[BEEF-vdW on rescaled rev-vdW-DF2 geometries] C at a subsurface interstitial site of the Ni-terminated δ-phase Ni2Si(100) surface, b < a < c setting, C coverage 1.9 nm⁻², lowest-energy site ≤ 2.15 Å deep (remark: the same calculation in rev-vdW-DF2 missed its lab check on pure metals): energy relative to the C adatom = 0.48 eV